Computed values

| Formula | Space group | Case | Functional | Remark | ²⁹Si isotropic hyperfine coupling constant [MHz] | Anisotropic HF interaction constant b for ²⁹Si (defined by A∥ = a + 2b) [MHz] |
|---|---|---|---|---|---|---|
| diamond cubic Si | Fd-3m | interstitial Ta, charge 0, spin 1/2, about C3v symmetry, nucleus: Si with 4 Si at 2.32 to 2.40 Å and 1 Ta at 2.52 Å, 2.52 Å from the atom with the most spin | DD-PBE0 on HSE06 geometries | sensitive to the k-mesh; the isotropic part lacks core polarization | 10.5 | -1.37 |